| formula | case | functional | remark | result |
|---|---|---|---|---|
| amorphous In-Zn-O with In:Zn = 1:5 | Zn atom (bonded to 4 O; 3.47 Å from the defect) at an O vacancy holding one H (charge +1; as H on metal; the missing O was bonded to 1 In and 3 Zn; nearest metals Zn at 2.1 Å, Zn at 2.2 Å, Zn at 2.4 Å, In at 2.4 Å and Zn at 3.1 Å) | r2SCAN | such values missed their lab check; a learned potential made the glass | quadrupole coupling C_Q of ⁶⁷Zn -14.2 MHz; field-gradient asymmetry η 0.28 |
| F/IrSi(011) (Si-terminated surface) | a, b, c labelled so that b < a < c, 1.3 F atoms per square nanometre, lowest-energy site | rev-vdW-DF2 | - | height of F above the clean surface's top atoms 1.79 Å; distance from F to the nearest Si 1.63 Å; Bader charge of F -0.84 e |